crystal  space group  case  theory  remark  result
(0001)-oriented α-Al2O3 with its surface hydroxylated to 15.3 bridging OH per nm²  -  Br atom (bonded to B; accepting 2 H bonds from O; one of 3 alike) of intact adsorbed BBr3, surface coverage 0.73 nm⁻²  PBEsol ΔSCF on r2SCAN+rVV10 geometries  its lab check passed, but had no case like this; a bond of the surface opens  binding energy E_b of the bromine 3d5/2 level with respect to the vacuum level of the surface without adsorbates (calibrated to one measured line) 73.60 eV
gas-phase reaction Sn(NEtMe)4 + HF → SnF(NEtMe)3 + HNEtMe  -  -  ωB97M-V//PBE0-D3(BJ)  not checked against measurements; the reactants first form a complex; the barrier from the reactants' complex may be much higher  Δ‡H (one step, 298 K, from separated reactants) -54.8 kJ/mol; ΔG^‡ at 298 K, 1 bar for one step, referenced to isolated reactants -5 kJ/mol; ΔG^‡ at 500 K, 1 bar for one step, referenced to isolated reactants 29 kJ/mol; ΔG^‡ at 700 K, 1 bar for one step, referenced to isolated reactants 63 kJ/mol
gaseous TaO2F  -  name: fluorodioxotantalum  ωB97X-D3(BJ)  -  net atomic charge of tantalum in the Hirshfeld scheme 1.08 e; partial charge per O atom (Hirshfeld) -0.42 e; net atomic charge of fluorine in the Hirshfeld scheme -0.25 e
monoclinic HfO2, space group P21/c, with Y on 6.25% and Ta on 6.25% of cation sites  -  -2% biaxial strain relative to the polar phase's (001) plane, lowest-energy orientation for this phase, one Hf28Y2Ta2O64 SQS cell  r2SCAN+rVV10  not checked against measurements  mean static dielectric constant at fixed strain 17.0; clamped static out-of-plane κ for the long axis along the film normal and the 2-fold axis in the film plane 14.6; average high-frequency dielectric constant ε_∞ 4.64; ε_min^S (static, smallest principal value) 14.2; median principal value of the static relative permittivity tensor, constant strain 18.0; largest principal static dielectric constant at fixed strain 18.8
CH3O/Ru(0001) with 1.3 EtCp nm⁻² preadsorbed  -  1.59 nm² of surface per periodic cell  optB88-vdW//rev-vdW-DF2  the same calculation in rev-vdW-DF2 missed its lab check on clean surfaces  ΔE_form with CH4, H2O and H2 gases as the energy reference 0.37 eV
extra Sr atom in organosilicate glass (SiCOH) whose bridges are one-quarter CH2  -  total charge +2, sample mean over the set of cells  r2SCAN+rVV10 on r2SCAN geometries  not checked against measurements; the glass is a bond-switching model  E_m for migration 10 Å away from the lowest-energy site 1.50 eV
the gas-phase reaction MoF6 + SiH(NH2)3 → MoHF5 + SiF(NH2)3  -  second reactant: a molecular model of a hydride on nitride; surface modeled: silicon nitride  ωB97M-V//ωB97X-D3(BJ)  -  Eckart tunnelling correction κ for the highest-energy TS at 100 °C 1; Eckart tunnelling correction κ for the highest-energy TS at 200 °C 1; Eckart tunnelling correction κ for the highest-energy TS at 300 °C 1; Eckart tunnelling correction κ for the highest-energy TS at 400 °C 1
hydroxylated monoclinic ZrO2(-111), with 4.5 bridging OH per nm²  -  reaction O-H* + Hf(NMe2)4 → O-Hf(NMe2)3* + HNMe2 (Hf(NMe2)4 = tetrakis(dimethylamido)hafnium) at a full inhibitor layer of butanethiol (bound by BuSH + OH* → C4H9S* + H2O; 3.0 per nm²), less one molecule per cell,, 1.33 nm² cell, gas at 10 Pa  transition-state theory on HSE06-D3(BJ)//r2SCAN+rVV10  not checked against measurements; an unconfirmed saddle; the separated products may be too high; with estimated vibrations  log10 of net reaction events per site per second at 150 °C, disregarding competing reactions 2.2; log10 of net reaction events per site per second at 250 °C, disregarding competing reactions 0.2; log10 of net reaction events per site per second at 350 °C, disregarding competing reactions -1.1
wurtzite AlN  P6_3mc  vacancy on the N sublattice (VN), total magnetic moment 0 μB for q = +3 and 1 μB for q = +2  HISS + one-dimensional multiphonon theory with HSE06 coupling  the repulsion is overstated; such values missed their lab check badly, and real capture can be far faster  hole trapping cross-section at 300 K, direct multiphonon mechanism, trap charge +2 before capture 1.4e-22 cm²
amorphous InGaZnO4  -  In atom (neighbours O at 2.14, 2.17, 2.18, 2.22, 2.28 and 2.36 Å; nearest metal Zn at 3.12 Å; 5.7 Å from the defect) at an O vacancy (charge +1; the missing O was bonded to 3 In and 1 Ga; nearest metals In at 2.0 Å, In at 2.1 Å, In at 2.4 Å, Ga at 2.4 Å and Ga at 2.9 Å)  r2SCAN  a learned potential made the glass; this form is never the stable one in HSE06  s contribution to the local spin moment in the PAW sphere 0.003 electrons; p-orbital spin population in the atom's PAW sphere 0.002 electrons; local d spin magnetization in the PAW sphere 0.001 electrons
NH2/NH-terminated β-Si3N4(0001) (6.0 NH2/nm², 6.0 NH/nm²)  -  etch step (*N)2(*NH)SiF + H2S(g) → (*N)2SiF(SH)···*NH2 (H2S adding across the Si-N back bond (to *NH)), computational cell spanning 1.50 nm² in the surface plane  r2SCAN+rVV10  -  zero-point vibrational energy (ZPVE) correction to the barrier height from the adsorbed state 0.09 eV; ZPE(TS) − ZPE(separated reactants) 0.13 eV; ZPE correction to the reactant adsorption energy 0.05 eV; zero-point energy correction to the reaction energy relative to the separated reactants 0.16 eV
bare Cu(111)  -  one impact of a neutral 50 eV Ar atom, incident along the normal, on a line that passes 0.71 Å from Cu at the top and 1.90 Å from Cu at the top, slab at 0 K, depths below the host's highest atom, negative above it  r2SCAN molecular dynamics  one trajectory, not a mean  instantaneous penetration depth of the projectile at 24.3 fs -0.73 angstrom; instantaneous penetration depth of the projectile at 33.5 fs -0.52 angstrom; instantaneous penetration depth of the projectile at 62.9 fs -1.40 angstrom; instantaneous penetration depth of the projectile at 77.8 fs -2.06 angstrom; instantaneous penetration depth of the projectile at 91.1 fs -2.65 angstrom; instantaneous penetration depth of the projectile at 117.7 fs -3.85 angstrom
orthorhombic Hf0.5Zr0.5O2 sandwiched between W(001) electrodes with 6.0 additional O atoms/nm²  -  W atom (bonded to 1 H at 2.02 Å, 1 O at 2.05 Å and 8 W at 2.62 to 3.43 Å; bonded to the added H; in the electrode's outer plane that the polarization points towards) at H on O's site (1.1 Å outside the electrode's outer plane that the polarization points towards) in a stack  LAK ΔSCF on r2SCAN geometries  atoms' shifts narrowly missed their lab check; one small model of the interface; the stack has a lower, rebuilt form; includes a wider rearrangement of the stack  W 4f BE shift vs. the same atom without the defect -0.38 eV
isolated Hg⁰–Hg⁰ atom pair  -  energy: CM frame, scattering: classical, potential: repulsive part, state: lowest found  scalar-relativistic ωB97M-V  not checked against measurements  transport cross section at 100 eV 6.30 Å²; transport cross section at 300 eV 4.14 Å²; transport cross section at 1000 eV 2.42 Å²; transport cross section at 3000 eV 1.40 Å²
gas-phase reaction Zn(SiH3)Cl → ZnCl + SiH3  -  -  a collision-limit estimate on ωB97M(2)//PBE0-D3(BJ)  not checked against measurements  upper bound on log10(k∞/s⁻¹) at 200 °C -15.4; upper bound on log10(k∞/s⁻¹) at 300 °C -9.6; upper bound on log10(k∞/s⁻¹) at 400 °C -5.6
OH adlayer on the Pt(111) surface  -  1.29 nm² of surface per periodic cell  rev-vdW-DF2  -  eΦ at an adsorbate coverage of 17.1 per nm² 6.36 eV; mean net charge per adsorbate from Bader analysis, coverage 17.1 per nm² -0.31 e
zinc-blende BP  F-43m  As on B's site, neutral  PBEsol (partly with r2SCAN force constants) + T-matrix  not checked against measurements; rough, as its electronic state depends on the k-points  phonon-scattering resonance frequency f_res 3.3 THz
K substituting for Ta in amorphous Ta4N5  -  arithmetic mean over sites  PBEsol on r2SCAN geometries  not checked against measurements; a learned potential made the glass  substitution energy relative to bulk K and bulk Ta 2.53 eV
gas-phase reaction OsCp2 + H2O → OsCp(OH) + CpH  -  -  PBE0-D3(BJ)  -  magnitude of the imaginary vibrational frequency at the first-order saddle point 1193 cm⁻¹; O···H separation in the TS structure for the bond undergoing scission 1.297 angstrom; Os···C separation in the TS structure for the bond undergoing scission 2.916 angstrom; interatomic distance between carbon and hydrogen in the transition state, for the bond that forms 1.318 angstrom; interatomic distance between osmium and oxygen in the transition state, for the bond that forms 2.086 angstrom
the gas-phase dissociative ionization e⁻ + WO(NMe2) → WO + NMe2⁺ + 2 e⁻  -  -  ωB97M-V//ωB97X-D3(BJ)  not checked against measurements; a ground state's spin is unsure; the ion is taken intact, though it has a lower isomer  0 K thermochemical limit for the reaction 12.24 eV
W  Im-3m  Al on W's site at the coherent twin boundary on (112)  r2SCAN  -  Bader charge of Al at the site nearest the fault plane 1.61 e; distance between aluminum and its closest atom, for Al on the site nearest the fault plane 2.768 angstrom; net atomic charge of Al from Bader analysis, far from the fault 1.58 e; nearest-neighbor distance of Al far from the fault 2.769 angstrom; relaxation volume far from the fault -1.4 Å3
fluorinated monoclinic HfO2(-111) surface at a F coverage of 18.3 nm⁻²  -  ligand transfer F* + HCOOH → HCOO* + HF, which hands HCOO to a top Hf atom (originally bonded to 5 F and 3 O), simulation cell with a 1.31 nm² cross-section parallel to the surface  r2SCAN+rVV10  the saddle may be that of another motion; the starting site has a lower form; the surface is metastable, as it has a lower form  ΔE_ZPE for the barrier measured from the adsorbed state -0.07 eV; zero-point correction to the apparent activation barrier, measured from the separated reactants 0.00 eV
polar o-Hf0.5Zr0.5O2 with 18.8% of the cations replaced by Ge  -  stress-free, one Hf13Zr13Ge6O64 SQS, homogeneous ferroelectric reversal along the tetragonal-mediated path  HSE06 on r2SCAN+rVV10 geometries  not checked against measurements; the polar phase is strongly distorted; the tetragonal structure is distorted; the reversed state isn't stable  energy barrier to attain the tetragonal phase 8.9 meV per formula unit
amorphous In-Ga oxide (In:Ga = 3:1)  -  H atom (of a hydroxyl; nearest O at 1.003 and 1.65 Å; its O has In at 2.25 Å (which has 6 O), Ga at 2.28 Å (5 O), In at 2.29 Å (4 O)) at interstitial H (charge -1; as a hydroxyl; nearest metals In at 2.6 Å, In at 2.6 Å, In at 2.7 Å, Ga at 2.8 Å and Ga at 2.9 Å)  HSE06 on r2SCAN geometries  such values missed their lab check, which had only other elements; a learned potential made the glass; it may ionize in a larger cell; metals trap two of the electrons, and in HSE06 such forms are almost never as stable as charge +1  ²H quadrupolar coupling constant (C_Q) 0.186 MHz; EFG asymmetry parameter η 0.06
the first transition state in the aqueous cleavage of the Si-N bond of Si(OH)3-N(SiH3)2 (a cluster model of silicon nitride) by HF with H3PO4  -  3 further explicit waters, etchant at 1 mol/L, its parts already together, associative path; at this point: Si-F forms  B3LYP-D4/C-PCM  -  internuclear distance of the scissile Si–N bond to the leaving group 1.762 angstrom; imag. freq. (abs. value) 144 cm⁻¹; incipient Si–F bond length 2.115 angstrom; angle between the forming bond and the leaving-group bond 177 °
aqueous cleavage of the Si-N bond of Si(NH2)2F-NHSiH3 (a cluster model of silicon nitride) by water (helped by acetic acid)  -  associative pathway, 3 additional explicit waters, etchant concentration 1 mol/L  PBE0-D3(BJ)/SMD//B3LYP-D4  this method missed its lab check; probably overstates the barrier, as another protonated group would leave first; ωB97M-V's Si-N barriers are far below those from measured etch rates  overall free-energy barrier ΔG‡ (25 °C, largest climb from the reactants or any earlier minimum, even an off-pathway one) 36.2 kJ/mol; log10 of the reaction rate per bond in 1/s from the Eyring equation at 25 °C with 1 M etchant 6.5
a-TiO2 slab with 4.1 surface OH per nm²  -  reaction O-H* + MoO2Cl2 → O-MoO2Cl* + HCl at a full inhibitor layer of ethanol (bound by EtOH + OH* → C2H5O* + H2O; 4.1 per nm²), less one molecule per cell,, 1.46 nm² supercell, gas pressure 10 Pa  transition-state theory on rev-vdW-DF2//r2SCAN+rVV10  not checked against measurements; from a constrained structure, not a true saddle; one patch of a glass that a learned potential made; the products lie above the transition state; with estimated vibrations  common logarithm of the forward reaction rate coefficient (per second, from the adsorbed state) at 400 °C 4.8
wurtzite-type GaN with calcium substituted on 16.7% and germanium on 16.7% of the cation sites  -  fully relaxed, single Ga32Ca8Ge8N48 SQS  r2SCAN  the same calculation in HSE06 missed its lab check  theoretical energy gap (counting any defect levels) 1.29 eV
monoclinic HfO2, space group P21/c, with Al on 6.25% and Nb on 6.25% of cation sites  -  fully relaxed, single Hf28Al2Nb2O64 SQS  HSE06  -  mean static dielectric constant at fixed strain 18.2; ε_min^S (static, smallest principal value) 15.2; median principal value of the static relative permittivity tensor, constant strain 18.8; largest principal static dielectric constant at fixed strain 20.5
a-In2O3  -  O atom (bonded to 3 In; 3.95 Å from the defect) (the higher in shift of 2 such) at interstitial H (charge +1; as a hydroxyl; nearest metals In at 2.6 Å, In at 2.6 Å, In at 2.7 Å, In at 3.1 Å and In at 3.3 Å)  r2SCAN  not checked against measurements; a learned potential made the glass; without the cell's charged background, about 0.2 eV higher per unit of positive charge; with the core hole its sign may differ  initial-state contribution to the O 1s binding energy shift from the average over O atoms in the defect-free film 0.02 eV; ΔE_B(O 1s, initial state) with respect to the same site in the defect-free cell -0.09 eV
interstitial H in a Ti3AlC(001)/m-HfO2(001)/Ti3AlC(001) stack  -  inside the monoclinic HfO2 film, 5.4 Å off the outer plane of electrode atoms at interface no. 1, 7.5×10¹³ defects per square centimeter  LAK  one site in one model  defect charge state q at the Fermi level of the electrode -1 e; number of electrons transferred from the defect to the electrode (Bader) -0.27; Bader charge on H -0.63 e
Heusler InTiCu2  Fm-3m  structure optimized with r2SCAN  LAK  -  Sharvin conductance per unit area through the (001) plane 0.561 ×10¹⁵ S/m²; Sharvin conductance per unit area through the (110) plane 0.596 ×10¹⁵ S/m²; Sharvin conductance per unit area through the (111) plane 0.638 ×10¹⁵ S/m²